LDA predicts that AgInCl4 (C2/m) (under biaxial strain of +1.5% in the (100) plane) has a strain energy E_s of 2.138 meV atom⁻¹ and a mean in-plane stress (negative in compression) of 0.971 GPa.